First-principles data

1. dodecacalcium hepta-aluminate (Ca$_{12}$Al$_{14}$O$_{33}$) (I$\bar{4}$): vdW-DF2 (remark: without LO-TO splitting) highest zone-center phonon frequency 881 cm⁻¹
2. NaCl-type tin monotelluride, on the r2SCAN structure: CAM-B3LYP theoretical least direct gap 2.29 eV [observed: band gap = 0.18 eV (NaCl type, at L)]
3. zinc-blende cadmium(II) telluride (F$\bar{4}$3m): vdW-DF-cx elastic constant C33 50.1 GPa, elastic constant C44 18.6 GPa, elastic constant C66 18.6 GPa [observed: C44 = 20.2 GPa (300 K)]
4. defect chalcopyrite zinc indium telluride: rVV10 formation energy -0.34 eV per atom